[r²SCAN] LaPtAuSn₂ in P2₁/m, No. 11: atomic volume = 23.4 Å³ per atom
[r²SCAN+rVV10] Rb2HgBr3Cl in Immm: atomic volume = 35.1 Å³ per atom